Simulation summary

| Crystal | Space group | Case | Method | Remark | Surface energy [J/m²] | expt. |
|---|---|---|---|---|---|---|
| ZrIn (041) surface | Cmcm, #63 | - | PBEsol | - | 1.44 | - |
| Hf2Cd2N | P-3m1 | (01-14) surface | LDA | - | 1.59 | - |
| HfTe (110) surface | I4₁md, #109 | - | r²SCAN+rVV10 | - | 1.34 | - |
| La₃ReO₆Cl₃ (112̄1) surface | P6₃/m, #176 | - | r²SCAN+rVV10 | - | 0.87 | - |
| Ag₁₅Ge₂P₁₅N₃₂ (1̄12) surface | P1, #1 | - | r2SCAN | - | 1.32 | - |
| Sr2ScHf2ON4 | R3m | (10-17) surface | r2SCAN | - | 1.06 | - |
| Cd₄Ta₂O₉ (101̄2) surface | P3̄c1, #165 | - | r2SCAN | - | 0.98 | - |
| ZrAs3 | P21/m | (001) surface | r²SCAN+D4 | perhaps lowered by a distortion | 0.32 | - |
| SrCN2 | P63/mmc | (10-11) surface | r2SCAN | - | 0.68 | - |
| CaBe2Ge2-type TbIr₂Si₂ (100) surface | - | - | r2SCAN | - | 1.87 | - |
| CoPtP | Pnma | (011) surface, no spin | r2SCAN | - | 1.54 | - |
| LaPaB₄C₂ (0001) surface | R3̄m, #166 | - | r2SCAN | - | 1.41 | - |
| α-Al₂O₃ (011̄5) surface | - | - | r2SCAN | - | 2.26 | Al2O3 (R-3c): mean surface energy 1 J/m² (from equilibrium with liquid nickel, sessile drop) |
| LiCuBeSnS₄ (112) surface | I4̄, #82 | - | r2SCAN | - | 0.67 | - |
| ordered NaHf₀.₇₅Ti₂.₂₅N₄ (001) surface | Pm, #6 | - | r2SCAN | - | 1.06 | - |
| BiAuCl₄ (221) surface | P4₁22, #91 | - | r2SCAN | - | 0.11 | - |